First-principles data

Q: What does r2SCAN-L give for the (010) surface of Pt5In (C2/m) (8.5 Å film) (remark: doubtful: it includes the strain energy of another functional's geometry)?
A: The surface energy γ is 1.79 J/m^2.

Q: What does optB88-vdW give for AgInSnSe4 (Imma)?
A: The DOS near EF (about ±0.4 eV) is 0.345 states/eV per atom.

Task: estimate the GGA-PBEsol result for ε1-copper germanide (100) (Pmmn, orthorhombic) (4.2 Å film).
Answer: DOS near EF (about ±0.2 eV) 0.402 states/eV per atom

Q: What does HSE06 give for PtPdNi₂ (11-20) (R3m, rhombohedral) (6.7 Å film)?
A: The net magnetization is 0.74 μ_B/atom.

Q: What does MS-B86bl give for V substituting for W (next to 6 S) in WMoS2Se2 (P-6m2) (1 in 6) (remark: doubtful)?
A: The total spin moment ms of the cell is 0.297 Bohr magnetons and the max. atomic spin moment ms is 0.225 Bohr magnetons.

Q: What does HSE06 give for YNiAl₃ (001) (Pnma, orthorhombic) (10.6 Å film)?
A: The calculated energy band gap is 0.00 eV.

Q: What does r²SCAN give for InAu₂Sb (Cm, monoclinic) (remark: doubtful)?
A: The DOS near EF (about ±0.4 eV) is 0.335 states/eV per atom.

Task: estimate the r2SCAN+D3(BJ) result for Sr₃Bi₂O (110) (Cmcm, orthorhombic) (3.8 Å film).
Answer: vacuum work function 3.75 eV